Computed values

Formula & Symmetry & System & Method & Remark & Result & experiment \\
\hline
HfBa$_{3}$O$_{5}$ & P4/nmm, No. 129 & - & r2SCAN & - & formation energy -3.14 eV per atom & - \\
Al$_{19}$Co$_{6}$ (310) surface & C2/m, No. 12 & spin polarisation off & r2SCAN & - & work function 4.43 eV & - \\
GaAuSiF$_{6}$ & R3m, No. 160 & - & r2SCAN & - & net magnetic moment 0.00 μB per atom & - \\
WMn2 & P63/mmc & - & PBEsol+DMFT at 600 K with a fixed double counting, paramagnetic & - & paramagnet's gap by DMFT 0.0 eV; mass enhancement by DMFT 1.55; electronic heat capacity coefficient γ by DMFT, per formula unit 13.4 mJ/(mol K²); largest instantaneous local moment along one axis by DMFT 2.16 μB; lasting local moment by DMFT 0.67 μB & - \\
Rh7IrAl8 & P4/mmm & compare: elements & BEEF-vdW & - & formation energy in BEEF-vdW -1.066 eV per atom; spread of the formation energy over BEEF-vdW's ensemble 0.077 eV per atom & - \\
Nb$_{3}$GaN$_{6}$ & P2$_{1}$/m, No. 11 & - & r2SCAN & - & net magnetic moment 0.00 μB per atom & - \\
FeTbSi & I4$_{1}$md, No. 109 & - & r2SCAN & 4f moments left out & largest atomic moment 2.51 μB; magnetisation 0.00 T; size of the spin polarisation at Fermi level 0.00 %; lead of parallel spins over the best other order -81 meV per magnetic atom & FeTbSi (PbFCl type, P4/nmm): saturation moment per atom 1.37 μB \\
Bi25FeO40 & P23 & - & r2SCAN+U & - & net moment per magnetic atom with spins free to turn 0.00 μB & - \\
Fe$_{2}$SrAs$_{2}$ & I4/mmm, No. 139 & - & r2SCAN & - & density 5.80 g/cm³; cohesive energy 4.02 eV/atom; states at Fermi level 0.083 per eV per atom & density 6.098 g/cm³ (ThCr2Si2 type, single crystal, 250 K, single-crystal x-ray diffraction) \\
WHfO$_{4}$ & P2$_{1}$/c, No. 14 & - & r2SCAN & - & formation energy -2.92 eV per atom & - \\
InCuGe$_{2}$P$_{4}$ & P2$_{1}$2$_{1}$2$_{1}$, No. 19 & - & r2SCAN+rVV10 & - & formation energy -0.17 eV per atom & - \\
Mn3MoN4 & P-3m1 & - & r2SCAN & - & formation energy -0.61 eV per atom & - \\
NbCo$_{2}$Te$_{6}$ & P$\bar{3}$m1, No. 164 & - & r2SCAN+rVV10 & the magnetic order is undecided & largest atomic moment 0.59 μB; magnetisation 0.00 T; size of the spin polarisation at Fermi level 3 %; lead of parallel spins over the best other order -1 meV per magnetic atom & - \\
Mn$_{2}$ReGeC & P4/mmm, No. 123 & - & r2SCAN & - & calculated band gap 0.00 eV & - \\
Mn$_{3}$TeCl$_{10}$ & Pnn2, No. 34 & - & r2SCAN+rVV10 & - & shear modulus 16 GPa; Young's modulus 42 GPa & - \\
Pd$_{4}$CoNb & Amm2, No. 38 & - & PBEsol & - & largest atomic moment 1.26 μB; magnetisation 0.00 T; size of the spin polarisation at Fermi level 0.00 %; lead of parallel spins over the best other order -21 meV per magnetic atom & - \\
Mn5AgGe4 & P-3 & - & r2SCAN & the magnetic order is undecided & largest atomic moment 3.48 μB; magnetisation 1.18 T; size of the spin polarisation at Fermi level 7 %; lead of parallel spins over the best other order 0.0 meV per magnetic atom & - \\
TiAl$_{4}$O$_{8}$ & R$\bar{3}$m, No. 166 & - & HSE06 & - & Young's modulus in HSE06 308 GPa; shear modulus in HSE06 127 GPa; bulk modulus in HSE06 180 GPa; Young's modulus over density 81.4 GPa cm³/g & - \\
Mn5Fe2S8 & I4/mmm & - & r2SCAN & - & density 4.11 g/cm³; energy above competing phases 102 meV/atom; cohesive energy 4.10 eV/atom; states at Fermi level 0.24 per eV per atom & - \\
Cr$_{2}$Mg$_{2}$S$_{5}$ & P$\bar{6}$m2, No. 187 & - & r2SCAN+rVV10 & - & formation energy -1.16 eV per atom & - \\
ZnSb & R$\bar{3}$m, No. 166 & - & r2SCAN+D4 & - & net magnetic moment 0.00 μB per atom & - \\
Mg$_{3}$BaO$_{4}$ & P2$_{1}$/m, No. 11 & - & r2SCAN & - & net magnetic moment 0.00 μB per atom & - \\
Cd$_{2}$Hg$_{3}$Te$_{5}$ & P6$_{3}$mc, No. 186 & - & r2SCAN+rVV10 & - & density 7.00 g/cm³; energy above competing phases 7 meV/atom; cohesive energy 2.04 eV/atom & - \\
ZnLu$_{2}$O$_{4}$ & Fddd, No. 70 & - & r2SCAN & - & volume 13.1 Å³ per atom & - \\
VCo3Be2 & Cmcm & double counting: fixed, bands: r2scan, kelvin: 600 & r2SCAN+DMFT at 600 K with a fixed double counting & - & magnetic ions' share of the states at the poorer edge of the gap by DMFT, taken as 0 if there is no gap or a wide band sets it 0.00 % & - \\
Fe3MoO6 & Ia-3 & - & r2SCAN+U & - & gain of a non-collinear order over the lowest collinear one 2.9 meV per magnetic atom; gain of a non-collinear order with the crystal held 5.3 meV per magnetic atom; gain of a non-coplanar order over the lowest flat or collinear one 2.5 meV per magnetic atom; gain of the lowest order found, collinear or not, over the try's own 2.9 meV per magnetic atom; angle between the nearest spins that lie on no one line 142 °; net moment per magnetic atom with spins free to turn 0.00 μB & - \\
Ni$_{2}$Cu$_{2}$BaF$_{12}$ & Pn$\bar{3}$, No. 201 & - & r2SCAN+U & - & bulk modulus 50 GPa & - \\
Ru$_{2}$NaRb$_{2}$CsO$_{8}$ & P$\bar{3}$m1, No. 164 & - & r2SCAN & - & energy to give off O2 1.79 eV per molecule; mass that the first step gives off as O2 0.8 % & - \\
SrYPd2Bi3 & Pmm2 & - & r2SCAN & - & formation energy -0.74 eV per atom & - \\
P$_{4}$Se$_{2}$S$_{8}$ & I4$_{1}$/amd, No. 141 & - & TASK & - & calculated excess of the least direct gap over the band gap in TASK 0.02 eV & - \\
RhC$_{2}$O$_{5}$ & P2$_{1}$/c, No. 14 & - & r2SCAN+rVV10 & - & density 3.35 g/cm³; energy above competing phases 71 meV/atom; cohesive energy 5.60 eV/atom & - \\
CrTb$_{3}$Nd$_{3}$SbTe & P$\bar{6}$, No. 174 & - & PBEsol & - & formation energy -0.53 eV per atom & - \\